First-principles data

Ge2BiSbTe5 [Cm] by PBEsol => V/N 30.6 Å^3/atom
SiGe7 [P-43m] by Tersoff (force field) => V/N 22.3 Å^3/atom